Computed values

crystal, case, functional, remark, result
the gas-phase dissociative electron attachment e⁻ + AuCl(PF3) → AuCl + PF3⁻, -, PBE0-D3(BJ)//ωB97X-D3(BJ), not checked against measurements, thermochemical threshold at 0 K 2.61 eV
InP (F-43m) with Si on 6.25% of the P sites (1.2×10²¹ cm⁻³), "periodic array of neutral dopants, at the undoped r2SCAN+rVV10 lattice, no spin-orbit coupling", r2SCAN, the same calculation in HSE06 missed its lab check, absorption-edge blueshift 0.410 eV
low quartz (silica), "substitutional C on the Si site (C_Si), charge 0, C2 symmetry, local vibrational mode: the 2nd highest of 6, in a phonon gap", r2SCAN, "its lab check passed, but had no case like this", harmonic wavenumber 1008 cm-1; ω_harm (¹²C → ¹³C at the defect's C) 996 cm-1
the gas-phase dissociative electron attachment e⁻ + Ru(CO) → Ru⁻ + CO, -, ωB97M-V//ωB97X-D3(BJ), not checked against measurements; an atom's spin-orbit lowering may be too small, thermochemical threshold at 0 K 0.96 eV
an isolated pair of neutral H and Rb atoms, "lowest electronic state found, relative to the separate atoms", scalar-relativistic ωB97M-V, not checked against measurements, two-body interaction energy at 0.25 Å separation 484.8 eV; two-body interaction energy at 0.3 Å separation 329.0 eV; two-body interaction energy at 0.35 Å separation 236.2 eV; two-body interaction energy at 0.4 Å separation 176.1 eV; two-body interaction energy at 0.45 Å separation 134.1 eV; two-body interaction energy at 0.5 Å separation 103.3 eV
"Ru(0001), with a quarter layer of O in hcp hollows (2×2)", "N atom (bonded to 2 C) of intact adsorbed 1,2,4-triazole, coverage 0.99 per nm²", PBEsol ΔSCF on r²SCAN+rVV10 geometries, not checked against measurements, "core-level N 1s binding-energy shift (relative to N bonded to 2 C in gaseous triazole, after adding the adsorbate-free surface's work function) -0.99 eV"
TiNI2* + H* → TiNI* + HI* step on the (100) surface of TiN with mixed N/Ti termination, -, harmonic transition-state theory on optB88-vdW//rev-vdW-DF2, "the same calculation in rev-vdW-DF2 missed its lab check on barriers; only an estimate, as no saddle converged", log10 of the forward reaction rate per site in s⁻¹ at unit coverages and 200 °C -10.7; log10 of the forward reaction rate per site in s⁻¹ at unit coverages and 300 °C -6.2; log10 of the forward reaction rate per site in s⁻¹ at unit coverages and 400 °C -3.1
clean Rh(111), "C atom (bonded to 3 H and N; one of 8 alike) of intact adsorbed Zr(NMe2)4, surface coverage 1.01 nm⁻²", r²SCAN+rVV10, -, min. C-H bond distance 1.09 Å; distance from C to its farthest bonded H neighbor 1.11 Å; C-N bond distance 1.46 Å; height h above the top non-H atom of the adsorbate-free slab 2.8 Å